DFT results

Sb3Te in Cmcm by r²SCAN+rVV10 → hyperbolic window width 0.00 eV
Pt<sub>4</sub>SnSb<sub>3</sub> in Pmm2, orthorhombic by r2SCAN → hyperbolic window width 0.00 eV
Y<sub>3</sub>Mg<sub>3</sub>RhCuAu in P-6, hexagonal by r2SCAN → hyperbolic window width 0.00 eV
Hf<sub>2</sub>PdH<sub>2</sub> in I4/mmm, tetragonal by r2SCAN → hyperbolic window width 0.00 eV